α-quartz SiO<sub>2</sub>(10-10) at a vicinal silanol density of 7.6 nm⁻², reaction O-H* + InMe3 → O-InMe2* + CH4 (first ligand exchange), A = 1.31 nm² per surface cell by HSE06-D3(BJ)//r2SCAN+rVV10 (remark: not checked against measurements) -> E<sub>ads</sub> of the unreacted molecule (negative = bound) -0.81 eV, reaction energy from separated reactants to separated products -2.05 eV, energy change from separated reactants to products still adsorbed on the surface -2.24 eV, desorption energy of the gaseous product 0.18 eV